{"compound": "LaPb2TaO6", "space_group": "R3", "system": "R3 atomic arrangement with 64% mixed pairs", "method": "DFT (PBE)", "energy relative to the R-3 ordering with 73% unlike pairs [meV atom⁻¹]": 29.67}